DFT-PBE run on Zr4ZnGeC2 [P-6m2], +1.2% uniaxial strain along [11-20] finished: electronic DOS in a window of about ±0.2 eV centered on the Fermi energy = 0.563 states/eV per atom, E_strain = 1.132 meV atom⁻¹, uniaxial stress σ (positive in tension) = 2.105 GPa